{"compound": "zinc-blende MnSe", "space_group": "F-43m, #216", "system": "(331)-oriented surface", "method": "r2SCAN", "surface energy per unit area [J m⁻²]": 0.62}
{"compound": "orthorhombic Sr2CdSb2", "space_group": "Cmc21, #36", "system": "(011)-oriented surface", "method": "r2SCAN+rVV10", "surface energy per unit area [J m⁻²]": 0.71}